First-principles data

gas-phase reaction SiF3(NEt2) → SiF2(NEt2) + F; PBE0-D3(BJ); Si-F bond distance to the departing ligand in the reactant complex 1.582 Å; overall Wiberg-Mayer bond order between the leaving ligand and the rest of the complex 0.67; relaxed force constant of the cleaved bond, before cleavage 555 N/m; QTAIM charge of the leaving ligand in the reactant -0.85 e; electronic dissociation energy to unrelaxed fragments 663 kJ/mol